Simulation summary

We ran LAK on r²SCAN geometries on an In atom (neighbours O at 2.09, 2.13, 2.17 and 2.20 Å; nearest metal In at 3.14 Å; 2.19 Å from the defect) with the most spin in its sphere at an O vacancy (charge +1; the missing O was bonded to 2 In, 1 Ga and 1 Zn; nearest metals In at 2.1 Å, In at 2.2 Å, Ga at 2.4 Å, Zn at 2.5 Å and In at 3.2 Å) in glassy InGaZnO₄ (remark: a learned potential made the glass; this form is never the stable one in HSE06) and found that its s contribution to the local spin moment in the PAW sphere is 0.086 electrons, its p-projected spin density integrated over the atomic PAW sphere is 0.054 electrons and its atomic d spin population ρd within the PAW radius is 0.007 electrons.

We ran HSE06 on r²SCAN geometries on an O atom (neighbours Ga at 1.90 Å (which has 4 O), In at 2.27 Å (6 O), In at 2.37 Å (4 O), In at 2.40 Å (5 O); 3.03 Å from the defect) at an O vacancy (charge +1; the missing O was bonded to 3 In and 1 Ga; nearest metals In at 1.9 Å, Ga at 2.0 Å, In at 2.7 Å, In at 2.7 Å and In at 3.6 Å) in amorphous In-Ga-Zn oxide (In:Ga:Zn = 3:1:1) (remark: a learned potential made the glass; this form is never the stable one in HSE06) and found that its s contribution to the local spin moment in the PAW sphere is 0.007 electrons and its p-projected spin density integrated over the atomic PAW sphere is 0.057 electrons.

We ran LAK on r²SCAN geometries on a Zn atom (neighbours O at 1.94, 2.00, 2.02 and 2.21 Å; H at 1.69 Å; nearest metal In at 2.91 Å; 1.69 Å from the defect) at interstitial H (charge 0; as H on metal; nearest metals Zn at 1.7 Å, In at 2.2 Å, Zn at 2.6 Å, Ga at 3.0 Å and Ga at 3.2 Å) in In-Ga-Zn oxide (amorphous, 5:1:3 metal atomic ratio) (remark: a learned potential made the glass; the structure isn't a minimum in HSE06; this form is never the stable one in HSE06) and found that its s contribution to the local spin moment in the PAW sphere is -0.011 electrons, its p-projected spin density integrated over the atomic PAW sphere is 0.005 electrons and its atomic d spin population ρd within the PAW radius is 0.088 electrons.

When an O atom (neighbours Zn at 1.92 Å (which has 3 O), Zn at 1.98 Å (4 O), Zn at 2.02 Å (4 O), In at 2.20 Å (6 O); 3.52 Å from the defect) at an O vacancy (charge +1; the missing O was bonded to 4 Zn; nearest metals Zn at 2.0 Å, Zn at 2.1 Å, Zn at 2.2 Å, Zn at 3.2 Å and Zn at 3.3 Å) in In-Ga-Zn oxide (amorphous, 1:1:4 metal atomic ratio) is calculated with LAK on r²SCAN geometries (remark: a learned potential made the glass; this form is never the stable one in HSE06), the s contribution to the local spin moment in the PAW sphere is 0.003 electrons and the p-projected spin density integrated over the atomic PAW sphere is 0.029 electrons.

When an O atom (neighbours Ga at 1.84 Å (which has 4 O), Zn at 1.86 Å (3 O), Zn at 1.95 Å (4 O); 3.68 Å from the defect) at an O vacancy holding one H (charge 0; as H on metal; the missing O was bonded to 1 In, 1 Ga and 2 Zn; nearest metals Ga at 1.8 Å, Zn at 2.3 Å, In at 2.5 Å, Zn at 2.5 Å and Ga at 3.4 Å) in amorphous In-Ga-Zn oxide (In:Ga:Zn = 1:1:2) is calculated with HSE06 on r²SCAN geometries (remark: a learned potential made the glass; this form is never the stable one in HSE06), the s contribution to the local spin moment in the PAW sphere is 0.005 electrons and the p-projected spin density integrated over the atomic PAW sphere is 0.068 electrons.

When a Ga atom (neighbours O at 1.82, 1.84 and 1.88 Å; nearest metal Ga at 2.80 Å; 1.48 Å from the defect) at an O vacancy (charge +1; the missing O was bonded to 3 Ga; nearest metals Ga at 1.5 Å, Ga at 2.0 Å, Ga at 2.9 Å, Zn at 3.4 Å and Ga at 3.5 Å) in a-Ga-Zn-O (cation ratio Ga:Zn = 2:1) is calculated with LAK on r²SCAN geometries (remark: a learned potential made the glass; this form is never the stable one in HSE06), the s contribution to the local spin moment in the PAW sphere is 0.050 electrons, the p-projected spin density integrated over the atomic PAW sphere is 0.080 electrons and the atomic d spin population ρd within the PAW radius is 0.014 electrons.

We ran HSE06 on r²SCAN geometries on an In atom (neighbours O at 2.03, 2.18, 2.18, 2.22 and 2.38 Å; nearest metal Zn at 2.97 Å; 2.14 Å from the defect) at an O vacancy (charge +1; the missing O was bonded to 1 In, 1 Ga and 1 Zn; nearest metals Ga at 2.1 Å, In at 2.1 Å, Zn at 2.5 Å, Zn at 3.2 Å and Ga at 3.4 Å) in In-Ga-Zn oxide (amorphous, 1:3:6 metal atomic ratio) (remark: a learned potential made the glass; this form is never the stable one in HSE06) and found that its s contribution to the local spin moment in the PAW sphere is 0.020 electrons, its p-projected spin density integrated over the atomic PAW sphere is 0.012 electrons and its atomic d spin population ρd within the PAW radius is 0.003 electrons.

When a Ga atom (neighbours O at 1.82, 1.86 and 1.95 Å; nearest metal Ga at 2.79 Å; 1.83 Å from the defect) with the most spin in its sphere at an O vacancy (charge +1; the missing O was bonded to 3 Ga; nearest metals Ga at 1.8 Å, Ga at 2.2 Å, Ga at 2.2 Å, Ga at 2.7 Å and Ga at 3.4 Å) in a-In-Ga-O (cation ratio In:Ga = 1:5) is calculated with LAK on r²SCAN geometries (remark: a learned potential made the glass; this form is never the stable one in HSE06), the s contribution to the local spin moment in the PAW sphere is 0.165 electrons, the p-projected spin density integrated over the atomic PAW sphere is 0.118 electrons and the atomic d spin population ρd within the PAW radius is -0.001 electrons.

We ran HSE06 on r²SCAN geometries on an O atom (neighbours Ga at 1.87 Å (which has 4 O), Ga at 1.94 Å (4 O), Zn at 2.06 Å (4 O), Ga at 2.26 Å (5 O); 2.4 Å from the defect) at an O vacancy (charge +1; the missing O was bonded to 3 Ga; nearest metals Ga at 1.9 Å, Ga at 2.1 Å, Ga at 2.4 Å, Ga at 2.4 Å and Ga at 3.2 Å) in a-Ga-Zn-O (cation ratio Ga:Zn = 5:1) (remark: a learned potential made the glass; this form is never the stable one in HSE06) and found that its s contribution to the local spin moment in the PAW sphere is 0.006 electrons and its p-projected spin density integrated over the atomic PAW sphere is 0.073 electrons.

We ran r2SCAN on an In atom (neighbours O at 2.07, 2.12, 2.17, 2.27 and 2.30 Å; nearest metal Ga at 3.10 Å; 4.79 Å from the defect) at an O vacancy (charge +1; the missing O was bonded to 2 In and 1 Ga; nearest metals Ga at 1.8 Å, In at 2.5 Å, In at 2.6 Å, Ga at 2.9 Å and In at 3.6 Å) in a-In-Ga-O (cation ratio In:Ga = 3:1) (remark: a learned potential made the glass; it may ionize in a larger cell; this form is never the stable one in HSE06) and found that its s contribution to the local spin moment in the PAW sphere is 0.002 electrons, its p-projected spin density integrated over the atomic PAW sphere is 0.001 electrons and its atomic d spin population ρd within the PAW radius is 0.001 electrons.

We ran r2SCAN on a Ga atom (neighbours O at 1.84, 1.89, 1.94, 2.04 and 2.04 Å; nearest metal Zn at 2.83 Å; 4.02 Å from the defect) at an O vacancy holding one H (charge 0; as H on metal; the missing O was bonded to 2 Ga and 1 Zn; nearest metals Ga at 1.6 Å, Zn at 2.1 Å, Ga at 2.3 Å, Ga at 3.1 Å and Zn at 3.1 Å) in In-Ga-Zn oxide (amorphous, 1:2:1 metal atomic ratio) (remark: a learned potential made the glass; this form is never the stable one in HSE06) and found that its s contribution to the local spin moment in the PAW sphere is 0.001 electrons, its p-projected spin density integrated over the atomic PAW sphere is 0.002 electrons and its atomic d spin population ρd within the PAW radius is 0.001 electrons.

We ran r2SCAN on an O atom (neighbours In at 2.16 Å (which has 5 O), In at 2.17 Å (4 O), In at 2.31 Å (6 O), In at 2.48 Å (6 O); 2.54 Å from the defect) at an O vacancy (charge +1; the missing O was bonded to 3 In; nearest metals In at 2.0 Å, In at 2.0 Å, In at 2.4 Å, Ga at 3.2 Å and In at 3.5 Å) in amorphous In-Ga oxide (In:Ga = 1:1) (remark: a learned potential made the glass; this form is never the stable one in HSE06) and found that its s contribution to the local spin moment in the PAW sphere is 0.008 electrons and its p-projected spin density integrated over the atomic PAW sphere is 0.048 electrons.

We ran r2SCAN on a Zn atom (neighbours O at 1.89, 1.89 and 1.92 Å; H at 1.77 Å; nearest metal Zn at 2.79 Å; 1.77 Å from the defect) at interstitial H (charge 0; as H on metal; nearest metals Zn at 1.8 Å, Zn at 1.8 Å, Zn at 1.8 Å, In at 2.9 Å and Zn at 3.3 Å) in In-Ga-Zn oxide (amorphous, 5:1:6 metal atomic ratio) (remark: a learned potential made the glass; the structure isn't a minimum in HSE06; this form is never the stable one in HSE06) and found that its s contribution to the local spin moment in the PAW sphere is -0.005 electrons, its p-projected spin density integrated over the atomic PAW sphere is 0.011 electrons and its atomic d spin population ρd within the PAW radius is 0.044 electrons.

When an O atom (neighbours Ga at 1.84 Å (which has 3 O), Zn at 1.97 Å (4 O), In at 2.11 Å (5 O), In at 2.63 Å (6 O); 2.82 Å from the defect) at an O vacancy (charge +1; the missing O was bonded to 1 In, 1 Ga and 1 Zn; nearest metals Ga at 1.7 Å, In at 2.0 Å, Zn at 2.3 Å, In at 3.2 Å and Zn at 3.4 Å) in amorphous In-Ga-Zn oxide (In:Ga:Zn = 4:2:3) is calculated with r2SCAN (remark: a learned potential made the glass; this form is never the stable one in HSE06), the s contribution to the local spin moment in the PAW sphere is 0.002 electrons and the p-projected spin density integrated over the atomic PAW sphere is 0.052 electrons.

When an O atom (neighbours Zn at 1.95 Å (which has 4 O), Zn at 1.96 Å (4 O), Zn at 1.97 Å (5 O), Zn at 2.08 Å (5 O); 2.37 Å from the defect) at interstitial H (charge 0; as H on metal; nearest metals Zn at 1.9 Å, Zn at 1.9 Å, Zn at 2.8 Å, Ga at 2.9 Å and Ga at 3.4 Å) in a-Ga-Zn-O (cation ratio Ga:Zn = 1:2) is calculated with HSE06 on r²SCAN geometries (remark: a learned potential made the glass; the structure isn't a minimum in HSE06; this form is never the stable one in HSE06), the s contribution to the local spin moment in the PAW sphere is 0.007 electrons and the p-projected spin density integrated over the atomic PAW sphere is 0.163 electrons.

When a Zn atom (neighbours O at 1.94, 1.94, 1.98 and 2.15 Å; H at 1.87 Å; nearest metal Ga at 2.98 Å; 1.87 Å from the defect) at interstitial H (charge 0; as H on metal; nearest metals Zn at 1.8 Å, Zn at 1.9 Å, Zn at 3.0 Å, Ga at 3.2 Å and Zn at 3.3 Å) in amorphous Ga-Zn oxide (Ga:Zn = 1:1) is calculated with HSE06 on r²SCAN geometries (remark: a learned potential made the glass; the structure isn't a minimum in HSE06; this form is never the stable one in HSE06), the s contribution to the local spin moment in the PAW sphere is -0.011 electrons, the p-projected spin density integrated over the atomic PAW sphere is -0.003 electrons and the atomic d spin population ρd within the PAW radius is 0.061 electrons.

We ran HSE06 on r²SCAN geometries on a Ga atom (neighbours O at 1.89, 1.95, 1.98, 2.03 and 2.05 Å; nearest metal Ga at 3.02 Å; 1.79 Å from the defect) at an O vacancy (charge +1; the missing O was bonded to 1 In and 3 Ga; nearest metals Ga at 1.8 Å, Ga at 1.8 Å, Ga at 2.3 Å, In at 2.8 Å and Ga at 3.1 Å) in a-In-Ga-O (cation ratio In:Ga = 1:2) (remark: a learned potential made the glass; this form is never the stable one in HSE06) and found that its s contribution to the local spin moment in the PAW sphere is 0.019 electrons, its p-projected spin density integrated over the atomic PAW sphere is 0.022 electrons and its atomic d spin population ρd within the PAW radius is 0.010 electrons.

We ran r2SCAN on a Zn atom (neighbours O at 1.89, 1.89 and 1.93 Å; H at 1.86 Å; nearest metal Zn at 2.86 Å; 1.86 Å from the defect) at interstitial H (charge 0; as H on metal; nearest metals Zn at 1.7 Å, Zn at 1.9 Å, Zn at 2.7 Å, In at 2.8 Å and Zn at 2.8 Å) in In-Ga-Zn oxide (amorphous, 1:3:2 metal atomic ratio) (remark: a learned potential made the glass; this form is never the stable one in HSE06) and found that its s contribution to the local spin moment in the PAW sphere is -0.008 electrons, its p-projected spin density integrated over the atomic PAW sphere is 0.006 electrons and its atomic d spin population ρd within the PAW radius is 0.042 electrons.

When a Ga atom (neighbours O at 1.82, 1.83 and 1.86 Å; nearest metal Ga at 3.03 Å; 1.84 Å from the defect) with the most spin in its sphere at an O vacancy (charge +1; the missing O was bonded to 1 In and 2 Ga; nearest metals Ga at 1.8 Å, In at 1.9 Å, Ga at 2.8 Å, Ga at 3.2 Å and Ga at 3.6 Å) in In-Ga-Zn oxide (amorphous, 2:3:1 metal atomic ratio) is calculated with r2SCAN (remark: a learned potential made the glass; this form is never the stable one in HSE06), the s contribution to the local spin moment in the PAW sphere is 0.058 electrons, the p-projected spin density integrated over the atomic PAW sphere is 0.083 electrons and the atomic d spin population ρd within the PAW radius is 0.009 electrons.

When a Ga atom (neighbours O at 1.83, 1.84, 1.85 and 1.87 Å; nearest metal Ga at 3.03 Å; 4.59 Å from the defect) at an O vacancy (charge +1; the missing O was bonded to 3 Ga; nearest metals Ga at 1.9 Å, Ga at 2.2 Å, Ga at 2.3 Å, Ga at 3.3 Å and Ga at 3.4 Å) in glassy Ga₂O₃ is calculated with LAK on r²SCAN geometries (remark: a learned potential made the glass; this form is never the stable one in HSE06), the s contribution to the local spin moment in the PAW sphere is 0.003 electrons, the p-projected spin density integrated over the atomic PAW sphere is 0.003 electrons and the atomic d spin population ρd within the PAW radius is 0.002 electrons.

When an O atom (neighbours Zn at 1.88 Å (which has 4 O), Zn at 1.90 Å (4 O), In at 2.04 Å (3 O); 3.71 Å from the defect) at an O vacancy (charge +1; the missing O was bonded to 1 In and 2 Zn; nearest metals In at 1.7 Å, Zn at 2.1 Å, Zn at 2.7 Å, In at 3.6 Å and In at 3.6 Å) in a-In-Zn-O (cation ratio In:Zn = 5:1) is calculated with r2SCAN (remark: a learned potential made the glass; this form is never the stable one in HSE06), the s contribution to the local spin moment in the PAW sphere is 0.003 electrons and the p-projected spin density integrated over the atomic PAW sphere is 0.055 electrons.

We ran r2SCAN on a Zn atom (neighbours O at 1.86, 1.99, 2.00 and 2.03 Å; H at 1.80 Å; nearest metal Zn at 3.00 Å; 1.8 Å from the defect) at an O vacancy holding two H (charge +1; as two H on metals; the missing O was bonded to 3 In and 1 Zn; nearest metals In at 2.2 Å, In at 2.2 Å, In at 2.5 Å, Zn at 2.6 Å and In at 3.3 Å) in a-In-Zn-O (cation ratio In:Zn = 2:1) (remark: a learned potential made the glass; the structure isn't a minimum in HSE06; this form is never the stable one in HSE06) and found that its s contribution to the local spin moment in the PAW sphere is -0.014 electrons, its p-projected spin density integrated over the atomic PAW sphere is -0.007 electrons and its atomic d spin population ρd within the PAW radius is 0.095 electrons.

When an In atom (neighbours O at 2.11, 2.15, 2.18, 2.20 and 2.21 Å; nearest metal In at 3.13 Å; 2.14 Å from the defect) at an O vacancy (charge +1; the missing O was bonded to 3 In and 1 Ga; nearest metals In at 1.9 Å, In at 2.1 Å, Ga at 2.2 Å, In at 2.7 Å and Ga at 3.3 Å) in amorphous In-Ga oxide (In:Ga = 2:1) is calculated with LAK on r²SCAN geometries (remark: a learned potential made the glass; this form is never the stable one in HSE06), the s contribution to the local spin moment in the PAW sphere is 0.027 electrons, the p-projected spin density integrated over the atomic PAW sphere is 0.033 electrons and the atomic d spin population ρd within the PAW radius is 0.013 electrons.

When a Ga atom (neighbours O at 1.85, 1.89 and 1.89 Å; nearest metal Ga at 2.96 Å; 1.71 Å from the defect) with the most spin in its sphere at an O vacancy (charge +1; the missing O was bonded to 1 In and 2 Ga; nearest metals Ga at 1.7 Å, In at 2.2 Å, Ga at 2.7 Å, In at 3.4 Å and Ga at 3.4 Å) in In-Ga-Zn oxide (amorphous, 1:4:1 metal atomic ratio) is calculated with HSE06 on r²SCAN geometries (remark: a learned potential made the glass; this form is never the stable one in HSE06), the s contribution to the local spin moment in the PAW sphere is 0.125 electrons, the p-projected spin density integrated over the atomic PAW sphere is 0.092 electrons and the atomic d spin population ρd within the PAW radius is 0.012 electrons.